| formula | symmetry | functional | result |
|---|---|---|---|
| SrNi7Ge12O32 | Cm | r2SCAN+U | calculated band gap with SOC 2.96 eV |
| TlAg16Al8B7S32 | I-4 | B3LYP | calculated band gap with SOC 2.86 eV; crystal density 4.18 g/cc; E_compound − E_competing phases 90 meV atom⁻¹ |
| CaHg7Zn8S16 | P1 | r2SCANh | calculated band gap with SOC 1.62 eV; crystal density 5.66 g/cc; E_compound − E_competing phases 77 meV atom⁻¹ |
| SrMg3Cd12Te16 | I-43m | HSEsol | calculated band gap with SOC 1.58 eV; crystal density 5.32 g/cc; E_compound − E_competing phases 36 meV atom⁻¹ |
| Cs12Hg11SnSb12Se36 | Cm | HSEsol | calculated band gap with SOC 1.36 eV; crystal density 5.90 g/cc; E_compound − E_competing phases 44 meV atom⁻¹ |
| Pb7SnTe8 | Fm-3m | HSE06 | calculated band gap with SOC 0.00 eV |
| SrZn15Si8O32 | P1 | r2SCANh | calculated band gap with SOC 4.37 eV; crystal density 4.24 g/cc; E_compound − E_competing phases 42 meV atom⁻¹ |
| Gd7InMo12O48 | Cm | HSE06 | calculated band gap with SOC 5.02 eV |
| Sc17AlIr6O36 | P1 | r2SCANh | calculated band gap with SOC 3.33 eV; crystal density 6.06 g/cc; E_compound − E_competing phases 63 meV atom⁻¹ |
| Cu16Zn8HfSi7S32 | Cm | r2SCANh | calculated band gap with SOC 2.52 eV; crystal density 4.19 g/cc; E_compound − E_competing phases 15 meV atom⁻¹ |
| Cd8Al8Sb8Te7Se | P1 | HSEsol | calculated band gap with SOC 1.54 eV; crystal density 5.18 g/cc; E_compound − E_competing phases 14 meV atom⁻¹ |
| Ag16InAl7B8O32 | I-4 | HSE06 | calculated band gap with SOC 1.92 eV; crystal density 6.15 g/cc; E_compound − E_competing phases 83 meV atom⁻¹ |
| Ag16Ga15AlSe24S8 | P1 | HSE06 | calculated band gap with SOC 1.60 eV; crystal density 5.31 g/cc; E_compound − E_competing phases 6 meV atom⁻¹ |
| SrCa7Ta12O38 | R3 | r2SCANh | calculated band gap with SOC 4.20 eV; crystal density 6.54 g/cc; E_compound − E_competing phases 115 meV atom⁻¹ |
| Sr8Bi11AsO38 | P2 | r2SCANh | calculated band gap with SOC 1.51 eV; crystal density 6.88 g/cc; E_compound − E_competing phases 91 meV atom⁻¹ |
| Y7ScTa24N48 | Cm | r2SCANh | calculated band gap with SOC 1.35 eV; crystal density 10.49 g/cc; E_compound − E_competing phases 65 meV atom⁻¹ |
| Li16Ta15NbO48 | Cm | r2SCANh | calculated band gap with SOC 4.02 eV; crystal density 7.60 g/cc; E_compound − E_competing phases 111 meV atom⁻¹ |
| Al32C16OSe8S7 | I-4 | r2SCANh | calculated band gap with SOC 2.32 eV; crystal density 3.23 g/cc; E_compound − E_competing phases 40 meV atom⁻¹ |
| Ag16BiIn7B8S32 | I-4 | HSE06 | calculated band gap with SOC 1.78 eV; crystal density 4.87 g/cc; E_compound − E_competing phases 44 meV atom⁻¹ |